First-principles data

Compound, System, Method, IAO charge on the central Ga atom [e], net atomic charge of the leaving P from IAO population analysis [e]
second transition state for cleavage of the Ga–P bond in the GaP cluster model Ga(OH)2(H2O)-PH2 by OH⁻ in water, "2 further explicit waters, etchant at 1 mol/L, hydrolysis; at this point: H transfer", ωB97M-V/SMD//B3LYP-D4, 1.35, -0.54